Calculated properties

Q: What does r2SCAN+rVV10 give for a wurtzite Al0.67Sc0.33N(0001) capacitor with short-circuited Ir(111) electrodes (8 cation planes thick, ordered alloy with zigzag chains of the rarer cation, fcc Ir strained to fit the film, abrupt single-domain model, polarized from bottom to top, with one N moved from the film's outermost layer into the electrode at the bottom interface, one per 55 Å², neutral cell) (remark: not checked against measurements)?
A: The distance from the vacancy to the nearest Sc atom after relaxation is 2.28 Å, the distance from the vacancy to the nearest N atom after relaxation is 2.88 Å, the distance from the vacancy to the nearest Ir atom after relaxation is 1.45 Å, the distance from the vacancy to the nearest Al atom after relaxation is 1.77 Å and the equilibrium distance from the moved N to the nearest Ir is 1.95 Å.

Task: estimate the r2SCAN+rVV10 result for a shorted capacitor of wurtzite Al0.67Sc0.33N (0001) between Mo(110) electrodes (8 cation planes thick, ordered alloy with zigzag chains of the rarer cation, bcc Mo strained to fit the film, abrupt single-domain model, polarized from bottom to top, with one N vacancy in the outermost layer at the bottom interface, one per 83 Å², neutral cell) (remark: not checked against measurements).
Answer: distance from the vacancy to the nearest Sc atom after relaxation 1.99 Å, distance from the vacancy to the nearest N atom after relaxation 2.92 Å, distance from the vacancy to the nearest Mo atom after relaxation 1.98 Å and distance from the vacancy to the nearest Al atom after relaxation 1.84 Å